Calculations on copper incorporated on the silicon sublattice (Cu<sub>Si</sub>) in 3C-silicon carbide (3C polytype, charge -2, spin 1/2, about C1 symmetry, nucleus: C with 4 Si at 1.87 to 1.91 Å, 4.76 Å from the atom with the most spin, the higher in isotropic coupling's size of 2 such) with r2SCAN on HSE06 geometries yield a spin-up minus spin-down electron count in the atom's Voronoi cell of 0.020 electrons.

Calculations on the hydrogen-zirconium pair (H<sub>i</sub>–Zr<sub>Al</sub>) in alpha-alumina in R-3c (charge -2, spin 1, about C3 symmetry, nucleus: Al with 6 O at 1.84 to 1.98 Å, 4.77 Å from the atom with the most spin, mean of 3 alike) with DD-PBE0 on HSE06 geometries yield a spin-up minus spin-down electron count in the atom's Voronoi cell of 0.002 electrons.

With PBEsol on HSE06 geometries, we obtain for the sulfur-carbon pair (S<sub>O</sub>–C<sub>O</sub>) in m-hafnium oxide (charge -1, spin 1/2, on the O site with 4 Hf at a mean 2.20 Å and the O site with 3 Hf at a mean 2.08 Å, about C1 symmetry, nucleus: Hf with 6 O at 2.09 to 2.21 Å and 1 S at 2.42 Å, 4.55 Å from the atom with the most spin) (remark: this charge is never the stable one) a spin-up minus spin-down electron count in the atom's Voronoi cell of 0.043 electrons.

With DD-PBE0 on HSE06 geometries, we obtain for the copper-germanium pair (Cu<sub>i</sub>–Ge<sub>Si</sub>) in alpha-quartz silica (charge 0, spin 1/2, about C1 symmetry, nucleus: Cu with 2 O at 1.93 to 1.98 Å and 1 Ge at 2.33 Å, part of the defect and with the most spin) (remark: this charge is never the stable one) a spin-up minus spin-down electron count in the atom's Voronoi cell of 0.290 electrons.

Calculations on molybdenum incorporated on the gallium sublattice (Mo<sub>Ga</sub>) in gallium nitride (charge +2, spin 1/2, about Cs symmetry, nucleus: Mo with 4 N at 1.90 to 1.93 Å, part of the defect and with the most spin) with DD-PBE0 on HSE06 geometries yield a spin-up minus spin-down electron count in the atom's Voronoi cell of 0.743 electrons.

With HSE06 hybrid DFT, we obtain for the tellurium-platinum pair (Te<sub>Si</sub>–Pt<sub>Si</sub>) in silicon (charge +1, spin 1/2, about Cs symmetry, nucleus: Si with 4 Si at 2.35 to 2.37 Å, 5.97 Å from the atom with the most spin, mean of 2 alike) a spin-up minus spin-down electron count in the atom's Voronoi cell of 0.022 electrons, an atomic s spin population ρ<sub>s</sub> (PAW sphere) of 0.002 electrons, a net p-electron spin within the atom's projector augmented-wave sphere of 0.008 electrons and a d-orbital spin population in the atom's PAW sphere of 0.001 electrons.

Calculations on the hydrogen-scandium pair (H<sub>i</sub>–Sc<sub>Zr</sub>) in baddeleyite (zirconia) (charge -1, spin 1/2, about C1 symmetry, nucleus: O with 4 Zr at 2.16 to 2.28 Å, 3.98 Å from the atom with the most spin) with r2SCAN on HSE06 geometries (remark: this charge is never the stable one) yield a spin-up minus spin-down electron count in the atom's Voronoi cell of 0.022 electrons.

Calculations on B on Si's site next to O on N's site in Si2N2O in Cmc21 (charge +1, spin 1/2, about C1 symmetry, nucleus: Si with 1 O at 1.60 Å and 3 N at 1.69 to 1.82 Å, 1.82 Å from the atom with the most spin) with r2SCAN on HSE06 geometries yield a spin-up minus spin-down electron count in the atom's Voronoi cell of -0.008 electrons.

With DD-PBE0 on HSE06 geometries, we obtain for palladium incorporated on the gallium sublattice (Pd<sub>Ga</sub>) in gallium arsenide (charge 0, spin 3/2, about Td symmetry, nucleus: Ga with 4 As at 2.45 Å, 6.94 Å from the atom with the most spin, mean of 12 alike) (remark: the ground state is unsure) a spin-up minus spin-down electron count in the atom's Voronoi cell of 0.000 electrons.

With r2SCAN on HSE06 geometries, we obtain for Hf on Al's site next to a vacancy of N in wurtzite AlN in P63mc (charge -1, spin 1/2, about C1 symmetry, nucleus: Hf with 4 N at 2.09 to 2.93 Å, part of the defect and with the most spin) a spin-up minus spin-down electron count in the atom's Voronoi cell of 0.329 electrons.

Calculations on the hydrogen-magnesium pair (H<sub>i</sub>–Mg<sub>Ga</sub>) in gallium phosphide (charge -1, spin 1/2, about Cs symmetry, nucleus: Ga with 4 P at 2.37 to 2.49 Å, with the most spin) with PBEsol on HSE06 geometries (remark: this charge is never the stable one) yield a spin-up minus spin-down electron count in the atom's Voronoi cell of 0.182 electrons.

With PBEsol on HSE06 geometries, we obtain for Al on La's site next to a vacancy of O in hexagonal La2O3 in P-3m1 (charge -1, spin 1/2, on the O site with 4 La at a mean 2.39 Å, about Cs symmetry, nucleus: La with 7 O at 2.37 to 2.81 Å, 3.91 Å from the atom with the most spin) a spin-up minus spin-down electron count in the atom's Voronoi cell of 0.045 electrons.

Calculations on the titanium-silicon pair (Ti<sub>Si</sub>–Si<sub>N</sub>) in beta-silicon nitride (charge +2, spin 3/2, on the N site with 3 Si at a mean 1.74 Å, about Cs symmetry, nucleus: Si with 4 N at 1.73 to 1.74 Å, 4.85 Å from the atom with the most spin, mean of 2 alike) with PBEsol on HSE06 geometries (remark: the ground state is unsure) yield a spin-up minus spin-down electron count in the atom's Voronoi cell of 0.009 electrons.

With PBEsol on HSE06 geometries, we obtain for the hydrogen-vacancy pair (H<sub>i</sub>–V<sub>Ge</sub>) in germanium (at the measured lattice, charge -2, spin 1/2, about Cs symmetry, nucleus: Ge with 4 Ge at 2.46 to 2.52 Å, 4.47 Å from the atom with the most spin, mean of 2 alike) (remark: probably depends on the cell's size; sensitive to the k-mesh) a spin-up minus spin-down electron count in the atom's Voronoi cell of 0.013 electrons.

Calculations on Hf on Y's site next to Hf on Y's site in cubic Y2O3 in Ia-3 (charge -1, spin 1/2, on the Y site with 6 O at a mean 2.28 Å and the Y site with 6 O at a mean 2.28 Å, about C1 symmetry, nucleus: Y with 6 O at 2.28 to 2.36 Å, 3.84 Å from the atom with the most spin) with HSE06 hybrid DFT yield a spin-up minus spin-down electron count in the atom's Voronoi cell of 0.132 electrons, an atomic s spin population ρ<sub>s</sub> (PAW sphere) of 0.007 electrons, a net p-electron spin within the atom's projector augmented-wave sphere of 0.014 electrons, a d-orbital spin population in the atom's PAW sphere of 0.069 electrons and a N<sub>f</sub>↑ − N<sub>f</sub>↓ in the atom's PAW sphere of 0.003 electrons.

With DD-PBE0 on HSE06 geometries, we obtain for cobalt incorporated on the hafnium sublattice (Co<sub>Hf</sub>) in HZO in Pc (polar orthorhombic phase, Hf and Zr in alternate (001) planes, charge -3, spin 1, about C1 symmetry, nucleus: Hf with 8 O at 2.03 to 2.88 Å, 4.7 Å from the atom with the most spin) a spin-up minus spin-down electron count in the atom's Voronoi cell of 0.000 electrons.